{"formula": "monoclinic TaNbV₂O₁₀", "sg": "Pm", "xc": "PBE", "remark": "doubtful: the cell and its end members may not have kept one structure", "ΔH_mix relative to TaVO₅ (Pmc21) and NbVO₅ (Pmc21) [meV per atom]": 0.078}